First-principles data

Within r²SCAN, InNZr₂ in P6₃/mmc (biaxially strained by +1.6% in the (0001) plane, cell otherwise fixed) is found to have a density of states N(E) averaged over approximately EF ± 0.2 eV of 0.426 states/eV per atom, an elastic strain energy of 8.559 meV per atom and a mean in-plane normal stress in the tension-positive convention of 4.810 GPa. Au₂InZr₃ in P4/mmm was studied in MS2, where its E_form equals -0.5 eV/atom.